Simulation summary

crystal & space group & system & theory & remark & result \\
\hline
Ag3CuSn2 & Immm & (010) surface, 6.3 Å film & PBE & doubtful & N(E) within ~0.2 eV of E_F 0.384 states/eV per atom \\
Al4 Cu1 Ir1(1 0 0) slab & I422 & 6.1 Å film & LDA & - & N(E) within ~0.2 eV of E_F 0.399 states/eV per atom \\
TiRuO4 & Cmmm & - & PBE & - & N(E) within ~0.2 eV of E_F 0.670 states/eV per atom \\
2H-TaS₂ & P6₃/mmc & two-dimensional crystal, 1 layer & optB86b-vdW & - & N(E) within ~0.2 eV of E_F 0.754 states/eV per atom \\
ordered Nb₀.₅Ta₀.₅Si(0 1 0) slab & Amm2 & 6.5 Å film & PBE & - & N(E) within ~0.2 eV of E_F 0.530 states/eV per atom \\
FeNiB2 & Pmn21 & (010) surface, 15.6 Å film & PBE & doubtful & N(E) within ~0.2 eV of E_F 0.644 states/eV per atom \\
Fe1 Ni3 & - & (111)-oriented film, about 8 Å thick, with Pd for the outermost Ni & r2SCAN & doubtful & N(E) within ~0.2 eV of E_F 0.540 states/eV per atom; spin polarisation near the Fermi level -27.09 % \\
fluorite-type CoSi₂(1 1 0) slab & Fm-3m & 7.5 Å film & PBEsol & - & N(E) within ~0.2 eV of E_F 0.645 states/eV per atom \\
Mo1 Ti1(0 1 0) slab & Cmmm & 9.3 Å film & PBEsol & - & N(E) within ~0.2 eV of E_F 1.158 states/eV per atom \\
MgPt2Al & - & (001) film, about 10 Å thick (on the ordered crystal's own axes), with Cd for the outermost Mg & PBEsol & doubtful & N(E) within ~0.2 eV of E_F 0.407 states/eV per atom \\
B2 C1 Ni2 Y1(1 0 0) slab & I4/mmm & 7.0 Å film & PBE & - & N(E) within ~0.2 eV of E_F 0.480 states/eV per atom \\
rhombohedral Bi & R-3m & (10-11) surface, 11.3 Å film & PBE & doubtful & N(E) within ~0.2 eV of E_F 0.190 states/eV per atom \\
AlVTe4 & P2/m & sheet, 1 layer & LDA & - & N(E) within ~0.2 eV of E_F 0.642 states/eV per atom; spin polarisation near the Fermi level 48.43 % \\
Al4 Cu1(0 1 0) slab & Immm & 7.7 Å film & rSCAN & doubtful & N(E) within ~0.2 eV of E_F 0.370 states/eV per atom \\
TaSnSe2S2 & Pm & - & optB88-vdW & - & N(E) within ~0.2 eV of E_F 0.387 states/eV per atom \\
L10 NiFe & P4/mmm & (110) surface, 3.5 Å film & WC & - & N(E) within ~0.2 eV of E_F 0.981 states/eV per atom; spin polarisation near the Fermi level -64.04 %; maximum local spin moment 2.837 μB \\
NiSe & P4/nmm & sheet, 4 layers & PBE+D3(BJ) & - & N(E) within ~0.2 eV of E_F 1.160 states/eV per atom \\
In1 Li1(1 1 0) slab & Pm-3m & 9.4 Å film & PBEsol & doubtful & N(E) within ~0.2 eV of E_F 0.270 states/eV per atom \\
L10 CuNi(1 1 0) slab & P4/mmm & 5.2 Å film & PBEsol & doubtful & N(E) within ~0.2 eV of E_F 1.765 states/eV per atom \\
Co1 Ge1 Ni1 Si1(0 1 0) slab & Pmc2₁ & 17.5 Å film & PBEsol & - & N(E) within ~0.2 eV of E_F 0.359 states/eV per atom \\
NiZnSn2 & P-3m1 & (10-10) surface, 7.2 Å film & PBE & - & N(E) within ~0.2 eV of E_F 0.651 states/eV per atom \\
η2-AlCu(1 0 0) slab & - & 6.0 Å film & PBE & - & N(E) within ~0.2 eV of E_F 0.438 states/eV per atom \\
MoC & - & (10-10) film, about 10 Å thick & LDA & - & N(E) within ~0.2 eV of E_F 0.407 states/eV per atom \\
Au2 Sc1 & - & (001)-oriented film, about 13 Å thick, with Li for the outermost Au & PBEsol+SOC & doubtful & N(E) within ~0.2 eV of E_F 0.505 states/eV per atom \\